First-principles data

Compound & Space group & Method & Volume per atom [A^3/atom] \\
\hline
Eu3Zn2Sb4 & C2/m & r²SCAN+rVV10 & 27.6 \\
niobium vanadium oxide (Nb$_2$VO$_6$) & P4$_2$/mnm, tetragonal & DFT-r2SCAN & 11.4 \\
barium copper ruthenium oxide (Ba$_2$CuRuO$_6$) & P6$_3$/mmc, hexagonal & r²SCANh & 13.1 \\
FLiMgO & P4/mmm, tetragonal & HSEsol & 8.6 \\
Y11Al23Ge2N36 & P1 & r²SCANh & 12.3 \\
intermetallic HfIr$_5$Ga$_2$ & P4/mmm, tetragonal & DFT-r2SCAN & 15.0 \\
CuSbTe & P1, triclinic & DFT-r2SCAN & 27.3 \\
Ba2Zr7O16 & P-31c & DFT-r2SCAN & 13.2 \\
C15b MgNi$_4$Y & - & DFT-r2SCAN & 13.9 \\
zinc gallium nitride (Zn$_3$Ga$_2$N$_4$) & P6$_3$mc, hexagonal & DFT-r2SCAN & 11.5 \\
Cu$_3$N$_2$S$_3$Zr$_2$ & R3m, rhombohedral & DFT-r2SCAN & 15.0 \\
Ca$_2$O$_5$Te & Pnma, orthorhombic & DFT-r2SCAN & 12.9 \\